DFT results

L12 Ag3In (+1.6% biaxial (111) strain at constant perpendicular cell length) was studied in PET-OMAD-S (machine-learned potential) (remark: without LO-TO splitting), where its highest Γ-point phonon frequency equals 146 cm-1.

YScTi2O6 (space group P-3m1) was studied in MACE-MPA-0 (machine-learned potential) (remark: without LO-TO splitting), where its highest Γ-point phonon frequency equals 573 cm-1.